Simulation summary

r²SCAN run on Hf6CN2(2-1-12) surface (P-31m) finished: surface energy σ = 2.10 J/m²
r²SCAN run on ZnSc2N (Cmcm) finished: v_F (rms) = 3.26 10⁵ m/s, intraband plasma frequency for a-axis polarisation = 4.28 eV, ω_p (E ∥ b) = 1.35 eV, ω_p (E ∥ c) = 2.19 eV
r²SCAN run on Al4SrLi8(111) surface (I4/mmm) finished: E_vac − E_F = 3.08 eV
r²SCAN run on niobium tin carbide MAX phase finished: majority-minus-minority spin polarisation of the current = 0.00 %, ħω_p (minimum over directions) = 3.80 eV, max. eigenvalue of the ω_p tensor = 6.08 eV, electron mean free path–resistivity product λρ_0 = 11.7 10⁻¹⁶ Ω m², ρ_0λ along the optimal transport axis = 9.6 10⁻¹⁶ Ω m², resistivity × electron MFP, worst axis = 21.1 10⁻¹⁶ Ω m²
r²SCAN run on MgGeTeO6(0001) surface (P312) finished: surface energy σ = 0.91 J/m²
r²SCAN with the gap of G₀W₀@r²SCAN, with independent particles run on tetragonal strontium magnesium tungstate, gap: G0W0, wavelength: 532, height: 106 finished: maximum principal index of refraction at λ = 532 nm = 2.04
Meep, on r²SCAN with the gap of HSE06 run on Aurivillius-phase SrBi2Ta2O9 (Cmc21) finished: wire-grid polarisation extinction ratio for 248 nm light = 6.3 dB, 248 nm transmittance as a wire-grid polarizer = 78 %
r²SCAN, intrinsic part, bands filled at 300 K run on GaPd2Te (P21/c) finished: SHC for spin along the spin-current direction (r2SCAN) = 130 ħ/e S/cm, spin Hall conductivity (r2SCAN) = 44 ħ/e S/cm